First-principles data

| Compound | Theory | Nearest-neighbor B distance at the saddle point of the minimum-barrier hop [Å] | Adatom height at the transition state of the easiest hop, relative to the clean surface's outermost atom [Å] | Bader partial charge at the lowest-barrier hop's transition state [e] | abs(ms) of the adatom from Hirshfeld partitioning, saddle point of the lowest-barrier hop [μ_B] |
|---|---|---|---|---|---|
| single Si adatom on monolayer h-BN | r2SCAN+rVV10 | 2.97 | 2.84 | -0.01 | 1.80 |